Within r²SCAN, Ca2 P2 Rh3 (space group No. 12) is found to have an interband ε2 (3 eV) of 10 and an interband ε2 (5 eV) of 5.4.
Ga1 In4 La5 (space group No. 123) was studied in r²SCAN, where its interband ε2 (0.5 eV) equals 23, its interband ε2 (0.75 eV) equals 42, its interband ε2 (1 eV) equals 50, its interband ε2 (1.25 eV) equals 43, its interband ε2 (1.5 eV) equals 33 and its interband ε2 (2 eV) equals 23.